At the r2SCAN+rVV10 level, trigonal CaCl9Cs3Ge2 (P-3m1) shows a m_n* parallel to the (001) plane of 0.59 m0 and an effective mass of electrons along the crystallographic c axis of 1.1 m0.